We ran r2SCAN on Mg2RhCuO6 [R3] (+2% uniaxial strain along [11-20]) and found that its theoretical band gap is 0.00 eV.
We ran PBEsol on trigonal Cu2Ag7 [P-31m] and found that its volume is 15.6 Å³/atom.